Computed values

r²SCAN predicts that the (100) surface of HoS (Fm-3m) has a surface energy σ of 0.67 J/m^2.
r²SCAN gives a GaInZnTe₄(100) slab (I-4) a surface energy σ of 0.37 J/m^2.
r²SCAN+rVV10 gives a Bi₂Ca₃(02-21) slab (P-3m1) a surface energy σ of 0.66 J/m^2.
r²SCAN predicts that an In₂Mg₃Se₆(010) slab (C2/m) has a surface energy σ of 0.35 J/m^2.
r²SCAN+rVV10 gives an AuZr(010) slab (Cmcm) a surface energy σ of 1.73 J/m^2.
r²SCAN predicts that a Heusler GaNi₂Sc(111) slab (spin polarisation off) has a surface energy σ of 1.73 J/m^2.
r²SCAN gives a Cu₆ScSi₂(102) slab (P4/mmm) a surface energy σ of 1.52 J/m^2.
r²SCAN predicts that an ordered MgSiSb₀.₅P₁.₅(40-1) slab (C2) has a surface energy σ of 0.78 J/m^2.
r²SCAN+rVV10 gives the (001) surface of Ca2Bi2O5 (P-1) a surface energy σ of 0.78 J/m^2.
r²SCAN predicts that a RuMo₄(12-35) slab (R-3m) has a surface energy σ of 2.90 J/m^2.
r²SCAN gives a L21 AlVNi₂(110) slab (spin polarisation off) a surface energy σ of 2.11 J/m^2.
r²SCAN predicts that a Rh₄La₃P₄(105) slab (Immm) has a surface energy σ of 1.06 J/m^2.